MgAgZn2 [Fm-3m], at 8 GPa
functional: DFT (PBEsol)
a: 6.152 Å
theoretical density: 7.502 g/cm³
average distance from each atom to its closest neighbor: 2.664 Å
shortest Zn nearest-neighbour distance: 2.664 Å
largest Zn–ligand distance in the first coordination shell: 2.664 Å
relative change in volume ΔV/V0: -7.708 %

CsPbClBr₂ [#123]
functional: DFT (PBE)
a: 5.876 Å
lattice constant c: 12.03 Å
theoretical density: 4.280 g/cm³
average distance from each atom to its closest neighbor: 3.183 Å
shortest Br nearest-neighbour distance: 2.938 Å
largest Br–ligand distance in the first coordination shell: 3.028 Å

MgSiO₃ [#8], 5 GPa
functional: DFT (r2SCAN)
a: 11.80 Å
unit cell dimension b: 2.790 Å
lattice constant c: 5.952 Å
theoretical density: 3.538 g/cm³
average distance from each atom to its closest neighbor: 1.729 Å
shortest Si nearest-neighbour distance: 1.608 Å
experiment: MgSiO3 (enstatite, orthorhombic, Pbca) at ambient pressure: density = 3.2 g/cm³

PbTi2SnS6 [P4/mmm]
functional: DFT (PBEsol)
a: 4.692 Å
lattice constant c: 9.391 Å
theoretical density: 4.932 g/cm³
average distance from each atom to its closest neighbor: 2.537 Å